Within HSE12, CuAgGaAlO4 in I-4 (remark: doubtful: the cell and its end members may not have kept one structure) is found to have a ΔE_mix vs. I-4 Ag2GaAlO4 and I-4 Cu2GaAlO4 of 20.44 meV per atom.